DFT results

NaVO2 (space group C2/m); r2SCAN+U; elastic constant (C44): 69.5 GPa; elastic constant (C55): 73.1 GPa; elastic constant (C66): 88.5 GPa; elastic constant (C15): -6.1 GPa; elastic constant (C25): 11.4 GPa; elastic constant (C35): 3.5 GPa
MnScSe3 (space group R-3); r2SCAN meta-GGA; elastic constant (C11): 98.1 GPa; elastic constant (C12): 47.8 GPa; elastic constant (C13): 49.9 GPa; elastic constant (C33): 101 GPa; elastic constant (C44): 25.1 GPa; elastic constant (C14): -0.4 GPa
Mg2FeO3 (space group Cm); r2SCAN+U; elastic constant (C46): -3.9 GPa
Ba3Pt2Au4 (space group C2/m); r2SCAN meta-GGA; elastic constant (C11): 82.1 GPa; elastic constant (C12): 57.0 GPa; elastic constant (C13): 39.0 GPa; elastic constant (C22): 107 GPa; elastic constant (C23): 58.4 GPa; elastic constant (C33): 86.3 GPa
C8H5NO2 (space group P-1); r2SCAN+rVV10; elastic constant (C11): 19.1 GPa; elastic constant (C12): 9.3 GPa; elastic constant (C13): 13.0 GPa; elastic constant (C22): 32.4 GPa; elastic constant (C23): 16.6 GPa; elastic constant (C33): 33.5 GPa
Hf4C3O (space group Cmmm); r2SCAN meta-GGA; elastic constant (C44): 173 GPa; elastic constant (C55): 187 GPa; elastic constant (C66): 168 GPa
Nb3MoMn8 (space group P1); r2SCAN meta-GGA; elastic constant (C44): 97.1 GPa; elastic constant (C55): 86.9 GPa; elastic constant (C66): 100 GPa; elastic constant (C14): 3.2 GPa; elastic constant (C15): -2.0 GPa; elastic constant (C16): -0.8 GPa
C22H24O6S2 (space group P-1); r2SCAN+rVV10; elastic constant (C44): 5.2 GPa; elastic constant (C55): 6.3 GPa; elastic constant (C66): 7.4 GPa; elastic constant (C14): -1.9 GPa; elastic constant (C15): -0.4 GPa; elastic constant (C16): -1.0 GPa
ErVO4 (space group I41/a); r2SCAN meta-GGA; elastic constant (C11): 278 GPa; elastic constant (C12): 136 GPa; elastic constant (C13): 109 GPa; elastic constant (C33): 239 GPa; elastic constant (C44): 64.0 GPa; elastic constant (C66): 78.1 GPa
C14H6CaCuN2O8 (space group P2_1/c); r2SCAN+rVV10; elastic constant (C11): 31.1 GPa; elastic constant (C12): 19.1 GPa; elastic constant (C13): 25.9 GPa; elastic constant (C22): 94.0 GPa; elastic constant (C23): 13.0 GPa; elastic constant (C33): 32.8 GPa
Y6CrGe2S14 (space group P1); r2SCAN meta-GGA; elastic constant (C44): 36.6 GPa; elastic constant (C55): 43.8 GPa; elastic constant (C66): 42.7 GPa; elastic constant (C14): -1.2 GPa; elastic constant (C15): -2.5 GPa; elastic constant (C16): 0.0 GPa
ordered Sr0.375Ca0.625Te (space group R-3m); r2SCAN+rVV10; elastic constant (C11): 71.6 GPa; elastic constant (C12): 20.1 GPa; elastic constant (C13): 27.1 GPa; elastic constant (C33): 65.0 GPa; elastic constant (C44): 33.0 GPa; elastic constant (C14): -10.0 GPa
Ti4Cu2Ga5 (space group P2/m); r2SCAN meta-GGA; elastic constant (C46): 8.5 GPa
La4Ag2C (space group C2/m); r2SCAN meta-GGA; elastic constant (C46): 1.8 GPa
La2FeGe2 (space group C2/m); r2SCAN meta-GGA; elastic constant (C11): 99.0 GPa; elastic constant (C12): 47.1 GPa; elastic constant (C13): 34.3 GPa; elastic constant (C22): 132 GPa; elastic constant (C23): 38.5 GPa; elastic constant (C33): 126 GPa
Ca2Rh2GaSn3 (space group Cm); r2SCAN meta-GGA; elastic constant (C44): 66.9 GPa; elastic constant (C55): 41.9 GPa; elastic constant (C66): 32.0 GPa; elastic constant (C15): -2.5 GPa; elastic constant (C25): 0.2 GPa; elastic constant (C35): -1.9 GPa
Ti5Te8 (space group C2/m); r2SCAN+rVV10; elastic constant (C11): 86.2 GPa; elastic constant (C12): 31.4 GPa; elastic constant (C13): 31.6 GPa; elastic constant (C22): 98.6 GPa; elastic constant (C23): 25.2 GPa; elastic constant (C33): 99.2 GPa
HfNb15 (space group Pm-3m); r2SCAN meta-GGA; elastic constant (C11): 238 GPa; elastic constant (C12): 133 GPa; elastic constant (C44): 12.4 GPa
Ca6AsP2N (space group P21/c); r2SCAN meta-GGA; elastic constant (C44): 31.4 GPa; elastic constant (C55): 21.5 GPa; elastic constant (C66): 29.5 GPa; elastic constant (C15): -1.4 GPa; elastic constant (C25): -11.6 GPa; elastic constant (C35): 10.2 GPa
Sc4Ag3Zn (space group P4/mmm); r2SCAN meta-GGA; elastic constant (C11): 119 GPa; elastic constant (C12): 70.8 GPa; elastic constant (C13): 71.2 GPa; elastic constant (C33): 120 GPa; elastic constant (C44): 54.3 GPa; elastic constant (C66): 53.2 GPa
Ba3MgGa (space group Cmcm); r2SCAN+rVV10; elastic constant (C44): 9.5 GPa; elastic constant (C55): 10.1 GPa; elastic constant (C66): 9.3 GPa
LaAu4Zn2 (space group I4/mmm); r2SCAN meta-GGA; elastic constant (C11): 154 GPa; elastic constant (C12): 108 GPa; elastic constant (C13): 72.6 GPa; elastic constant (C33): 194 GPa; elastic constant (C44): 20.1 GPa; elastic constant (C66): 20.4 GPa
Pd3Se2 (space group R32); r2SCAN meta-GGA; elastic constant (C11): 150 GPa; elastic constant (C12): 95.4 GPa; elastic constant (C13): 60.8 GPa; elastic constant (C33): 151 GPa; elastic constant (C44): 34.8 GPa; elastic constant (C14): 8.3 GPa
W3MoSe2S6 (space group P-6m2); r2SCAN+rVV10; elastic constant (C11): 238 GPa; elastic constant (C12): 54.9 GPa; elastic constant (C13): 10.4 GPa; elastic constant (C33): 49.1 GPa; elastic constant (C44): 15.8 GPa